Calculated properties

| Compound | Symmetry | System | experimental value | Theory | Remark | Result |
|---|---|---|---|---|---|---|
| cubic hafnium dioxide | Pa-3, #205 | on the lattice of PtO2 | unstrained HfO2 (phase not stated): refractive index 1.95 (infrared) | GW (G₀W₀@PBEsol) | - | lowest photon energy hν with α ≥ 10 μm⁻¹ 6.920 eV; reflectance R at λ = 589 nm 12.82 %; index of refraction at 589 nm 2.115; optical extinction coefficient at a wavelength of 589 nm 0.000; index of refraction at 193 nm 2.689; optical extinction coefficient at a wavelength of 193 nm 0.000 |
| C10H14O4Pt | P-1 | -2.4% biaxial strain in the (001) plane, other dimensions held | - | HSE06+D3 | doubtful | directional harmonic mean hole mass ⟨1/m_h*⟩⁻¹ 1.945 m_e |
| orthorhombic Ag2 Ra1 S4 Si1 | I222, #23 | - | - | mBEEF | doubtful: it includes the strain energy of another functional's geometry | formation energy from the elements -1.02 eV/atom |
| orthorhombic Ca1 Mg1 O8 Ti4 | Amm2, #38 | - | - | r²SCAN | - | lattice constant a 9.997 angstrom; lattice parameter b 2.965 angstrom; lattice parameter c 9.659 angstrom; volumetric mass density 4.453 g/cm^3; mean nearest-neighbour (NN) spacing 2.036 angstrom |
| rhombohedral Be2 S1 Te3 Zn2 | R3m, #160 | - | - | SCAN+rVV10 | - | theoretical band-gap energy 1.05 eV |
| rhombohedral Pt1 Sr2 | R-3m, #166 | - | - | PBEsol | - | mean atomic volume 36.8 Å³ per atom |
| orthorhombic Na2 Se3 Si1 | Cmc21, #36 | -1% biaxial strain in the (001) plane | - | HSE06 | - | mean atomic volume 27.5 Å³ per atom |
| monoclinic N2 Ta2 Ti1 W1 | P21/m, #11 | - | - | PBEsol | - | formation energy from the elements -0.91 eV/atom |
| Hf2Fe2Zn | Immm | - | - | LAK | - | electronic DOS in a window of about ±0.2 eV centered on the Fermi energy 0.565 states/eV per atom |
| trigonal Cl6 Cs1 Mn1 Y1 | P-31c, #163 | - | - | BEEF-vdW | doubtful: it includes the strain energy of another functional's geometry | ΔE relative to the P312 configuration -0.045 meV atom⁻¹ |
| hexagonal Fe1 Ga1 Sn1 Zr6 | P-6, #174 | -1% biaxial strain in the (0001) plane | - | r²SCAN | - | lattice constant a 7.867 angstrom; lattice parameter c 3.426 angstrom; volumetric mass density 7.159 g/cm^3; mean nearest-neighbour (NN) spacing 2.756 angstrom; shortest Sn–X distance (X in the first shell) 3.026 angstrom; distance from Sn to its farthest first-shell neighbor 3.426 angstrom |
| tetragonal Sr1 Te3 | P-421m, #113 | - | - | PBEsol | - | m_e* 0.17 m_e |